Calculated properties

When interstitial H in LuSc7RuPd5CuAu (space group P4/nmm) is calculated with r2SCAN, the binding energy of an extra hydrogen atom to the host lattice is 1.11 eV, the V(host + one H atom) − V(host) is 0.2 Å3 and the change in the cell's net magnetic moment due to a single hydrogen interstitial is 0.00 μB.